Computed values

We ran PBEsol on HSE06 geometries on Pt on Si's site next to interstitial O in diamond cubic Si in Fd-3m (charge +1, spin 1/2, about Cs symmetry, nucleus: Si with 4 Si at 2.35 to 2.37 Å, 6.03 Å from the atom with the most spin, mean of 2 alike) (remark: probably depends on the cell's size; the isotropic part lacks core polarization) and found that its isotropic ²⁹Si hyperfine coupling a is -7.28 MHz and its axial ²⁹Si hyperfine coupling b (A∥ = a + 2b) is -2.50 MHz.